Calculated properties

DFT (LDA) gives a Pd2Al(001) slab (space group Pnma) (slab thickness = 3.9 Å) (remark: doubtful: it includes the strain energy of another functional's geometry) a surface energy of 2.09 J m-2.
DFT-PBEsol predicts that a neutral Ti-on-Ta antisite (site 3 of 4) in Ti3Ta4NbC4 (space group P3m1) (48-atom cell, from the pure elements) has a ΔE_f of -0.14 eV.
r2SCAN+SOC predicts that the (100) surface of SrPdSb (space group I41md) (4.5 Å film) has an electron work function of 3.10 eV.
DFT (LDA) predicts that the (110) surface of MgBeSe2 (space group I-42d) (10.0 Å film) has a theoretical minimum vertical band gap of 2.845 eV.